DFT results

| Formula | Space group | Functional | Result |
|---|---|---|---|
| AgInBr4 | P-42c | r²SCAN+rVV10 | electrons per atom (filled shells, Ag 4d) 9.9; band centre from the valence band top (filled shells, Ag 4d) -1.75 eV; electrons per atom (filled shells, In 5s) 0.9; band centre from the valence band top (filled shells, In 5s) -6.16 eV; electrons per atom (filled shells, In 5p) 1.4; electrons per atom (filled shells, Br 4p) 5.4 |
| TiVMn2 | Fm-3m | DFT-r2SCAN | electrons per atom (filled shells, Ti 3d) 3.0; band centre from the Fermi level (filled shells, Ti 3d) -1.88 eV; electrons per atom (filled shells, V 3d) 3.9; band centre from the Fermi level (filled shells, V 3d) -2.04 eV; electrons per atom (filled shells, Mn 3d) 5.9; band centre from the Fermi level (filled shells, Mn 3d) -2.06 eV |
| SnIr2P | P21/c | DFT-r2SCAN | electrons per atom (filled shells, P 3p) 3.3; band centre from the Fermi level (filled shells, P 3p) -6.01 eV |
| BiCaBa2O6 | Fm-3m | DFT-r2SCAN | electrons per atom (filled shells, Ba 5p) 5.9; band centre from the Fermi level (filled shells, Ba 5p) -10.80 eV; electrons per atom (filled shells, Bi 6s) 0.9; band centre from the Fermi level (filled shells, Bi 6s) -7.92 eV; electrons per atom (filled shells, Bi 6p) 1.0; band centre from the Fermi level (filled shells, Bi 6p) -3.37 eV |
| Ti5MgS10 | P-1 | DFT-r2SCAN | electrons per atom (filled shells, Ti 3d) 2.7; band centre from the Fermi level (filled shells, Ti 3d) -3.60 eV; electrons per atom (filled shells, S 3p) 4.7; band centre from the Fermi level (filled shells, S 3p) -3.70 eV |
| Ga2CaSr2Ge2 | Immm | DFT-r2SCAN | electrons per atom (filled shells, Ge 4p) 3.7; band centre from the Fermi level (filled shells, Ge 4p) -2.25 eV |
| OsFeSr4O8 | Cmmm | r²SCAN+U | electrons per atom (filled shells, Fe 3d) 5.7; band centre from the valence band top (filled shells, Fe 3d) -6.20 eV; electrons per atom (filled shells, Os 5d) 5.3; band centre from the valence band top (filled shells, Os 5d) -4.56 eV; electrons per atom (filled shells, O 2p) 5.2; band centre from the valence band top (filled shells, O 2p) -3.17 eV |
| La3Ga | P21/m | DFT-r2SCAN | electrons per atom (filled shells, Ga 4p) 2.0; band centre from the Fermi level (filled shells, Ga 4p) -1.42 eV |
| C28H26N4NiS4 | P-1 | r²SCAN+rVV10 | electrons per atom (filled shells, N 2p) 3.2; band centre from the valence band top (filled shells, N 2p) -5.24 eV; electrons per atom (filled shells, H 1s) 0.7; band centre from the valence band top (filled shells, H 1s) -6.62 eV; electrons per atom (filled shells, Ni 3d) 8.8; band centre from the valence band top (filled shells, Ni 3d) -1.08 eV |
| InAu3Pd6 | P21/m | DFT-r2SCAN | electrons per atom (filled shells, Pd 4d) 9.4; band centre from the Fermi level (filled shells, Pd 4d) -2.25 eV; electrons per atom (filled shells, Au 5d) 9.7; band centre from the Fermi level (filled shells, Au 5d) -3.94 eV; electrons per atom (filled shells, In 5s) 1.1; band centre from the Fermi level (filled shells, In 5s) -6.36 eV |
| C2H6AlBr3Te | Pbcm | r²SCAN+rVV10 | electrons per atom (filled shells, Al 3p) 1.6; electrons per atom (filled shells, C 2p) 3.5; band centre from the valence band top (filled shells, C 2p) -4.23 eV; electrons per atom (filled shells, H 1s) 0.6; band centre from the valence band top (filled shells, H 1s) -4.83 eV; electrons per atom (filled shells, Te 5s) 1.7 |
| Y2Ti2O5Te2 | I4/mmm | r²SCAN+rVV10 | electrons per atom (filled shells, Te 5s) 1.7; band centre from the Fermi level (filled shells, Te 5s) -10.41 eV; electrons per atom (filled shells, Te 5p) 4.5; band centre from the Fermi level (filled shells, Te 5p) -1.82 eV |
| Sn2Ti2ZnO7 | C2/c | r²SCAN+rVV10 | electrons per atom (filled shells, Zn 3d) 9.9; band centre from the valence band top (filled shells, Zn 3d) -4.88 eV; electrons per atom (filled shells, Ti 3d) 2.1; band centre from the valence band top (filled shells, Ti 3d) -3.45 eV; electrons per atom (filled shells, Sn 5s) 1.6; band centre from the valence band top (filled shells, Sn 5s) -3.49 eV |
| Pd2SrAsP | I4/mmm | DFT-r2SCAN | electrons per atom (filled shells, P 3p) 3.8; band centre from the Fermi level (filled shells, P 3p) -3.84 eV |
| Fr2AmO3 | Cmc21 | DFT-r2SCAN | electrons per atom (filled shells, Am 6d) 1.6; band centre from the valence band top (filled shells, Am 6d) -3.03 eV; electrons per atom (filled shells, Am 5f) 5.9; band centre from the valence band top (filled shells, Am 5f) -1.27 eV; electrons per atom (filled shells, O 2p) 4.9; band centre from the valence band top (filled shells, O 2p) -2.37 eV |
| NbV5C3 | C2/m | DFT-r2SCAN | electrons per atom (filled shells, Nb 4d) 4.2; band centre from the Fermi level (filled shells, Nb 4d) -3.15 eV; electrons per atom (filled shells, V 3d) 3.8; band centre from the Fermi level (filled shells, V 3d) -2.35 eV; electrons per atom (filled shells, C 2p) 3.3; band centre from the Fermi level (filled shells, C 2p) -4.55 eV |